Simulation summary

We ran LAK on r²SCAN geometries on a Ga atom (neighbours O at 1.78, 1.91 and 1.92 Å; H at 1.59 Å; nearest metal Ga at 2.97 Å; 1.59 Å from the defect) at an O vacancy holding one H (charge +1; as H on metal; the missing O was bonded to 4 Ga; nearest metals Ga at 1.9 Å, Ga at 2.2 Å, Ga at 2.3 Å, Ga at 2.5 Å and Ga at 3.3 Å) in a-InGaO (In:Ga = 1:5) (remark: such values missed their lab check; a learned potential made the glass) and found that its ⁷¹Ga QCC (C_Q) is 29.5 MHz and its EFG asymmetry parameter η is 0.72.
We ran r²SCAN+rVV10 on rev-vdW-DF2 geometries on an ordered monolayer of the thiol C11H24OS (R-SH → RS* + ½ H2, R = 11-hydroxyundecyl) on clean Ir(111) (remark: not checked against measurements; a thicker slab probably binds a little more strongly; a small difference, which magnifies errors) and found that its incremental reaction energy per added molecule (3.93 → 4.49 nm⁻², negative if exothermic) is -2.7 eV and its incremental reaction energy per added molecule (4.49 → 5.24 nm⁻², negative if exothermic) is -1.1 eV.
When Zn_Ta at the 71° mixed 1/2⟨111⟩ dislocation in tantalum (Im-3m) (b = 1/2⟨111⟩, ξ ∥ ⟨111⟩, (110) glide plane, defect repeated periodically every 8.5 Å along the line) is calculated with PBEsol (remark: the same calculation in r2SCAN missed its lab check), the Eb to the dislocation, positive if attractive is 0.66 eV.
We ran DD-PBE0 on interstitial O in amorphous InGaZnO4 of low density (5.24 g/cm³) (remark: a learned potential made the glass; not checked against measurements; it may sooner change its charge at some sites; a lower hop is often missed; the sites that gave a value needn't be typical) and found that its standard deviation over sites of the lowest single-hop barrier (charge -2, the spare oxide ion moves on) is 0.43 eV.
When Cl on Se's site next to Li on Zn's site in zinc-blende ZnSe (F-43m) (charge 0, atom: Li with 1 Cl at 2.46 Å and 3 Se at 2.48 Å, part of the defect) is calculated with HSE06 ΔSCF on r²SCAN geometries (remark: such values missed their lab check, which had only other elements), the Li 1s core-level binding energy shift relative to substitutional Li on the Zn site in charge state -1 is 1.06 eV.
When CH3CH(CH3)NCHCH3 on the Al-terminated (10-11) surface of Ni2Al3 is calculated with detailed balance with unit sticking on rev-vdW-DF2 (remark: this method missed its lab check on binding energies), the log₁₀ of the desorption rate coefficient in s⁻¹ at 200 °C is -4.5, the log₁₀ of the desorption rate coefficient in s⁻¹ at 300 °C is -0.5 and the log₁₀ of the desorption rate coefficient in s⁻¹ at 400 °C is 2.3.
When the band of the symmetric N-C stretch of CH3 bonded to N (mixed with the rock of CH3 bonded to N; Si-N stretch of N bonded to two C and Si; one mode per cell) at the reacting site after the step SiMe3(NMe2) → SiMe3* + NMe2* on bare α-quartz SiO2(0001), closed by siloxane bridges (1.4 nm² cell) is calculated with PBEsol (remark: not checked against measurements; the product may have lower forms), the absolute IR intensity A per cell (E-field perpendicular to the surface) is 32 km/mol.
When the recoil ejection of Hf(OH) from the surface of amorphous HfO2 with 6.7 OH per nm² (kick along the outward normal to the group Hf(OH) as a whole, which has 6 Hf-O bonds to the surface and whose Hf lies 2.22 Å below the highest atom, 1.19 nm² cell at 0 K, one trajectory after a recoil of 14.71 eV, the departing fragment being the kicked atoms with any ligands that hung on them, less any that have broken away) is calculated with r²SCAN molecular dynamics (remark: may be off, as the trajectory didn't conserve energy well; a learned potential made the glass), the drag-back force on the escaping fragment at 14.8 fs is 5.57 eV/Å, the drag-back force on the escaping fragment at 28.3 fs is 5.10 eV/Å, the drag-back force on the escaping fragment at 46.3 fs is 4.29 eV/Å, the drag-back force on the escaping fragment at 64.3 fs is -0.54 eV/Å, the drag-back force on the escaping fragment at 85.3 fs is 6.62 eV/Å and the drag-back force on the escaping fragment at 112.3 fs is 2.06 eV/Å.